First-principles data

Within r2SCAN on r2SCAN+rVV10 geometries, a free-standing (011) slab of monoclinic (P21/c) Hf0.5Zr0.5O2 with 8 cation layers (Hf and Zr on alternating planes, each surface covered with 1 NH3 per 38 Å² cell) (remark: not checked against measurements) is found to have a surface energy γ (mean of both faces, relative to the crystal and free NH3 at 0 K) of 0.96 J m⁻², an E_rel w.r.t. monoclinic P21/c bulk and NH3(g) at 0 K of 280.6 meV per cation and a reaction energy per NH3 taken up by the bare film (negative if exothermic) of -1.665 eV.